formula & symmetry & theory & bulk modulus B [GPa] \\
\hline
Ti$_2$P & P-62m, no. 189 & r2SCAN & 166 \\
ZrThC$_2$ & R-3m, no. 166 & r2SCAN & 177 \\
NaFe(TeO3)2 & Pbca & r2SCAN+U & 48 \\
SrYF5 & C2/c & r2SCAN & 83 \\
ZnPd$_3$La$_4$ & Pmm2, no. 25 & r2SCAN & 61 \\
Au$_2$Pd$_8$Y & C2/m, no. 12 & r2SCAN & 158 \\
CeTe2I2 & C2/m & r2SCAN+rVV10 & 9 \\
V12O29 & C2/m & r2SCAN & 80 \\